Computed values

| formula | space group | system | theory | μn at 300 K from AMSET [cm²/(V s)] | μe (AMSET, 300 K, second-best axis) [cm²/(V s)] | Fröhlich scattering fraction for electrons in the impurity-free crystal at 300 K [%] | intrinsic electron–polar-phonon scattering rate at 300 K [per ps] | AMSET carrier mobility at an n-type doping level of 10¹⁹ cm⁻³ and T = 300 K [cm²/(V s)] | electron conductivity σn at 300 K (10¹⁹ electrons/cm³, AMSET) [S/cm] |
|---|---|---|---|---|---|---|---|---|---|
| Li₃Zr₃TiNi₄In₃Pb | R3m | temperature: 300, bands: hse06, carriers: electrons, doping: 19 | AMSET without the carriers' screening of phonons (r2SCAN's bands fitted to HSE06's, with spin-orbit coupling) | 126 | 143 | 96 | 16.9 | 85 | 136 |